Crystal, Case, Method, Remark, "Length of the Hf–F bond formed in the reaction, in the product geometry [Å]"
bare monoclinic HfO2(001), "etch step *HfF2 + HF(g) → *HfF2-F + H (on 1 O), where F is shared with Hf (HF splitting its H-F bond; once the site has reacted with 2 HF), 1.06 nm² cell", r2SCAN+rVV10, "the product is barely a minimum; the surface is metastable, as it has a lower form", 2.22